{"compound": "tetragonal Al2NiCo", "space_group": "P4/mmm, tetragonal", "system": "(110) slab, film 5.9 angstroms in thickness", "method": "r2SCAN", "work function [eV]": 4.87}
{"compound": "monoclinic ZnMg5O6", "space_group": "Cm, monoclinic", "method": "r2SCAN", "calculated widest gap near the Fermi level [eV]": 3.337, "calculated gap between filled and empty levels [eV]": 3.337}
{"compound": "orthorhombic strontium zirconate", "space_group": "Pnma, orthorhombic", "system": "(001) slab, film 11.5 angstroms in thickness", "method": "PBEsol", "electron affinity [eV]": 2.07}
{"compound": "orthorhombic Al3Cu2", "space_group": "Immm, orthorhombic", "system": "(001) slab, film 20.8 angstroms in thickness", "method": "EAM (force field)", "surface energy [J/m2]": 1.35}
{"compound": "K2PbSiTe4", "space_group": "C2/m", "system": "Al substituting for Si, 25% Al", "method": "PBE", "lattice constant a [Å]": 16.80, "lattice constant b [Å]": 4.236, "lattice constant c [Å]": 7.885, "mean distance from the doped site to its 6 nearest neighbours [Å]": 2.869, "change in volume per atom [%]": 0.098}
{"compound": "orthorhombic Bi2Li9Sb", "space_group": "Immm, orthorhombic", "method": "BLYP", "calculated smallest direct gap [eV]": 0.722}
{"compound": "Ca3Ag3P2Bi", "space_group": "P3", "system": "Si substituting for P (next to 3 Ag and 6 Ca), 1 in 6", "method": "PBE", "lattice constant a [Å]": 7.346, "lattice constant c [Å]": 4.340, "mean distance from the doped site to its 9 nearest neighbours [Å]": 2.930, "change in volume per atom [%]": 0.625}
{"compound": "hexagonal CaKCO3F", "space_group": "P-6m2, hexagonal", "system": "(11-20) slab, film 12.9 angstroms in thickness", "method": "LDA", "remark": "doubtful: it includes the strain energy of another functional's geometry", "surface energy [J/m2]": 0.63}